Computed values

PET-OMat-S (machine-learned potential) predicts that Cd4SSeTe2 (space group Pm) has a B0 of 40 GPa.

PBEsol predicts that β-trisilicon tetranitride (space group P63/m) (+1% biaxial strain in the (10-10) plane) has a hole effective mass (harmonic mean over directions) of 0.992 m_e, a strain energy of 2.692 meV/atom and an avg. in-plane stress (+ = tension) of 4.534 GPa.

PBE predicts that Ba2Cu3O7Sc (space group Pmmm) (remark: doubtful) has a mean density of states in a window of roughly ±0.4 eV centred on EF of 0.288 states/eV per atom.

r2SCAN predicts that IrMoSi (space group F-43m) (on the lattice of MoCoSi) (remark: without LO-TO splitting) has a maximum zone-center phonon frequency (no LO-TO splitting) of 397 cm-1.

rVV10 predicts that AuGaSb2Te5 (space group P-3m1) (+1.5% shear strain between [0001] and [1-100]) has a mean density of states in a window of roughly ±0.4 eV centred on EF of 0.481 states/eV per atom, a strain energy of 0.297 meV/atom and a σ_shear of 0.228 GPa.

r2SCAN gives C4HfTa2W (space group R3m) (-1% biaxial strain in the (0001) plane) a strain along the (0001) plane normal of 0.656 %.

HSE06@PBE gives thallium bismuth disulfide (space group R-3m) (at 1 GPa) a calculated lowest direct band-gap energy E_dir of 0.787 eV. In experiments on TlBiS2 (R-3m) at ambient pressure, the band gap is 0.4 eV.

MACE-MPA-0 (machine-learned potential) predicts that Ge5Sn7 (space group P3m1) has a formation energy per atom of 0.05 eV/atom.

PBEsol gives marcasite-type iron diselenide a Voigt–Reuss–Hill shear modulus of 102.9 GPa, a Young's modulus (Voigt–Reuss–Hill average) of 247.6 GPa, an isotropic Poisson ratio (VRH) of 0.203, a longitudinal wave velocity of the polycrystalline aggregate of 6.096 km/s and a speed of sound (shear waves, polycrystal) of 3.720 km/s.

PBEsol predicts that PbSe (space group Fm-3m) (on the lattice of PbS) has a longitudinal wave velocity of the polycrystalline aggregate of 3.748 km/s, a speed of sound (shear waves, polycrystal) of 1.974 km/s and a Debye temperature derived from elastic moduli of 223.0 K. In the lab, unstrained PbSe (Fm-3m) shows a longitudinal speed of sound of 3200 m/s (300 K, ultrasonic pulse-echo), a transverse speed of sound of 1750 m/s (300 K, ultrasonic pulse-echo) and a Debye temperature of 156 K (0 K).

HSE06@PBE gives S5Te3W4 (space group Pm) a calculated Eg of 0.82 eV.

HSE06@PBE gives a freestanding sheet of PtS2Se2Zr (+4.5% uniaxial strain along a shortest lattice vector, other dimensions held) (remark: doubtful) an E_vac − E_VBM of 6.34 eV.

HSE06@PBE predicts that a freestanding sheet of sodium tetrachlorobismuthate (+4% biaxial strain in its plane) has a calculated Eg of 3.57 eV.

rev-vdW-DF2 predicts that SSe3Sn4 (space group Pm) (+2% uniaxial strain along [001], other dimensions held) (remark: doubtful) has an effective mass of electrons of 0.17 m_e.

SevenNet-0 (machine-learned potential) gives CrLi2Se2 (space group P-4m2) a volume of 22.1 Å^3/atom.

PBEsol gives a freestanding sheet of indium(II) sulfide (remark: without LO-TO splitting) a maximum zone-center phonon frequency (no LO-TO splitting) of 290 cm-1.

PBEsol predicts that As3In4Sb (space group P3m1) (-1.6% biaxial strain in the (0001) plane) has a strain energy of 5.157 meV/atom and an avg. in-plane stress (+ = tension) of -1.776 GPa.

r2SCAN predicts that Ga5AlP5Sb (space group P3m1) has a lowest optical phonon frequency at Γ (imaginary shown as negative) of 38.80 cm-1.

CHGNet 0.3.0 (machine-learned potential) predicts that gold (space group I4/mmm) (remark: doubtful) has a B0 of 107 GPa. As measured, Au (fcc, Fm-3m) has a bulk modulus of 166 GPa.

MACE-MPA-0 (machine-learned potential) gives AlAsC2Ti4 (space group P-6m2) a lowest optical phonon frequency at Γ (imaginary shown as negative) of 103.4 cm-1.

PBE gives a freestanding sheet of In4SSe3 (remark: doubtful) an electron affinity χ of 4.53 eV.

r2SCAN+rVV10 predicts that Se2Te2VZr (space group Pm) has a volume of 25.9 Å^3/atom.

PBE predicts that SiGe (space group Imm2) (-2% biaxial strain in the (001) plane) has a strain energy of 10.21 meV/atom and an avg. in-plane stress (+ = tension) of -3.778 GPa.

LDA gives Mg6S3SeTe2 (space group P3m1) a density of 3.125 g cm⁻³, a mean nearest-neighbor separation of 2.493 angstrom, a unit cell dimension a of 4.182 angstrom, a c of 20.22 angstrom and an average Mg-site bond length (4 nearest neighbors) of 2.558 angstrom.

r2SCAN gives Ni3Ga2VO8 (space group R-3m) a max. atomic spin moment ms of 1.650 μB.

PBEsol predicts that CdZn4S4Se (space group R3m) has a unit cell dimension a of 3.885 angstrom, a c of 48.01 angstrom, a density of 4.614 g cm⁻³, a mean nearest-neighbor separation of 2.350 angstrom, a minimum first-shell distance around Zn of 2.312 angstrom and a longest Zn bond length in the first coordination shell of 2.437 angstrom.

LDA gives spinel copper thiochromite (started as Fd-3m) a magnetization M of 0.72 μ_B/atom. As measured, it has a saturation moment per atom of 0.654 μB (normal spinel).

PBE gives Co2PtPd (space group Cmmm) a magnetization M of 1.13 μ_B/atom.

PBEsol gives AlCuPt (space group P3m1) a lowest optical phonon frequency at Γ (imaginary shown as negative) of 88.28 cm-1.

MACE-MPA-0 (machine-learned potential) predicts that Ca3NSb (space group Pm-3m) (on the lattice of Ca3NBi) has a Voigt–Reuss–Hill shear modulus of 41.06 GPa, a Young's modulus (Voigt–Reuss–Hill average) of 97.33 GPa, a single-crystal elastic constant C11 of 99.12 GPa, a single-crystal elastic constant C12 of 27.77 GPa, a single-crystal elastic constant C44 of 45.09 GPa and an isotropic Poisson ratio (VRH) of 0.185.

MACE-MPA-0 (machine-learned potential) gives HfZrTi2N4 (space group Pmmm) (+1.6% biaxial strain in the (010) plane, other dimensions held) a strain energy of 10.63 meV/atom and an avg. in-plane stress (+ = tension) of 9.341 GPa.

HSE06@PBE gives 4H-ZnS (space group P63mc) a calculated Eg of 3.44 eV. As measured, it has a band gap of 3.85 eV (4H).